Calculated properties

Crystal	Symmetry	System	Theory	Remark	Result	expt.
Ga-doped Ge (10^16.7 cm⁻³) grown at 900 °C	-	-	VASP (PBEsol with hybrid band edges)	-	decimal logarithm of the hole number density per cubic centimetre 16.69	-
hexagonal SnTa$_3$RbSb$_4$	P6/mmm, No. 191	-	r²SCAN+rVV10	-	E$_f$ -0.26 eV/atom	-
EuGd2O4Cl	I-4m2	-	r2SCAN	-	E$_f$ -3.33 eV/atom	-
trigonal Cu$_{11}$Sc$_4$Ba$_2$	P$\bar{3}$m1, No. 164	-	r2SCAN	-	E$_f$ -0.13 eV/atom	-
zinc-blende GaAs	F-43m	-	r²SCAN+rVV10	-	E$_f$ -0.44 eV/atom	formation enthalpy -71 kJ/mol, or -0.368 eV/atom (298 K)
tetragonal RhThGe$_3$	I4mm, No. 107	-	r²SCAN+rVV10	-	magnetic moment per atom 0.00 Bohr magnetons per atom	-
β-GaInO$_3$ (100) surface	-	-	r²SCAN+rVV10	-	E$_{vac}$ − E$_{VBM}$ 6.96 eV	-
benitoite-type TiBaGe$_3$O$_9$	-	-	r2SCAN	-	magnetic moment per atom 0.00 Bohr magnetons per atom	-
GeO2, doped with 10^15 cm⁻³ Ga, grown at 1150 °C with anion share 1 and 10^0 bar of hydrogen, annealed at 1025 °C	-	-	HSE (33% exact exchange) with charged-cell correction	hydrogen from H2 or its compound with the anion, whichever gives it the lower chemical potential	acceptor level measured from the valence-band edge 0.682 eV	-
orthorhombic Dy$_2$S$_3$	Pnma, No. 62	-	HSE06	-	HSE06 bulk modulus 85 GPa; modulus of rigidity from HSE06 46 GPa; HSE06 Young's modulus 116 GPa	-
KBa4Au5	Cmcm	(010) surface	PBE	-	E$_{vac}$ − E$_F$ 2.01 eV	-
Zn-doped Al$_{14}$Ga$_{22}$N$_{36}$	-	-	HSE06 with charge correction, and PBE+U band edges corrected to HSE06	-	photoluminescence (PL) transition energy 3.09 eV	-
monoclinic PdNiO$_4$ (001) surface	P2/m, No. 10	no spin	r²SCAN+rVV10	-	E$_{vac}$ − E$_{VBM}$ 8.07 eV	-
orthorhombic ZnPtTh	Pnma, No. 62	-	r2SCAN	-	density 13.09 g/cc; energy above the convex hull of competing phases 12 meV atom⁻¹; cohesive energy of the solid 5.33 eV/atom; DOS at E$_F$ 0.52 per eV per atom	-
delafossite-type TaCuN$_2$ (01$\bar{1}$2) surface	-	-	r2SCAN	-	surface formation energy 0.89 J m-2	-
tetragonal Ag$_2$SrGe$_2$ (112) surface	I4/mmm, No. 139	-	PBE	-	surface formation energy 0.67 J m-2	-
1e15 cm⁻³ doped Ga$_4$As$_3$P of thickness 0.65 µm	-	-	VASP (mBJ)	an upper limit	log10 of the tunneling current density at breakdown -20 A/cm²	-
hexagonal TmCsS$_2$	P6$_3$/mmc, No. 194	-	HSE06	4f levels left out	theoretical bandgap energy 2.99 eV	-
CsCl-type PdSc	-	-	r2SCAN	-	density 7.03 g/cc; energy above the convex hull of competing phases -66 meV atom⁻¹; cohesive energy of the solid 4.97 eV/atom; DOS at E$_F$ 0.60 per eV per atom	-
NbFeSi	Pnma	-	r2SCAN	-	E$_f$ -0.56 eV/atom	-
4H-SiC co-doped with Al (10^20.5 cm⁻³) and Ge (10^19.8 cm⁻³) and grown at 2200 °C with an anion share of 1	-	-	VASP (PBEsol)	-	decimal logarithm of the hole number density per cubic centimetre 20.50; acceptor level measured from the valence-band edge 0.160 eV; supersaturation (μ − μ$_{sat}$) -0.202 eV	-
cubic PtV$_3$	Pm$\bar{3}$m, No. 221	-	PBE	-	E$_f$ -0.24 eV/atom	-
orthorhombic LaOSe	Cmce, No. 64	-	r²SCAN, with faces that PET-OMat relaxed and DFT didn't	-	formation energy of a 5 nm nanoparticle (slabs relaxed with an MLIP only) -2.755 eV/atom	-
orthorhombic LuGd$_2$O$_4$I	Imm2, No. 44	-	BEEF-vdW	-	E$_f$ -3.12 eV/atom	-
orthorhombic NiLaH$_4$ (010) surface	Cmcm, No. 63	no spin	r2SCAN	-	E$_{vac}$ − E$_F$ 2.97 eV	-
orthorhombic perovskite MgNaH$_3$	-	-	r2SCAN	-	donor level depth E$_C$ − E$_D$ (hydrogenic model) 70.02 meV; donor Bohr radius 9.4 Å; ε$_{static}$ (point-charge screening) 10.9	-
orthorhombic ZrAlTe	Cmcm, No. 63	-	PBE	-	density 5.09 g/cc; energy above the convex hull of competing phases 175 meV atom⁻¹; cohesive energy of the solid 4.57 eV/atom; DOS at E$_F$ 0.53 per eV per atom	-
rhombohedral ThCeN$_2$ (10$\bar{1}$4) surface	R$\bar{3}$m, No. 166	-	PBE	-	E$_{vac}$ − E$_F$ 1.86 eV	-
monoclinic Ir$_2$BaGe$_2$	P2$_1$/c, No. 14	-	r²SCAN+rVV10	-	density 10.22 g/cc; energy above the convex hull of competing phases 7 meV atom⁻¹; cohesive energy of the solid 5.79 eV/atom; DOS at E$_F$ 0.33 per eV per atom	-
Si: silicon with 1 Ga added and 3 Si removed, structure aab6ab	-	-	our DFT code (PBEsol)	-	E − E$_{initial}$ 0.22 eV	-
hexagonal ScRbO$_2$	P6$_3$/mmc, No. 194	-	DD-r²SCANH with spin-orbit coupling	-	lowest direct band-to-band transition energy minus band gap in DD-r2SCANH 0.50 eV	-
cubic perovskite NpBaO$_3$	-	-	r2SCAN	-	atomic volume 17.4 A^3/atom	-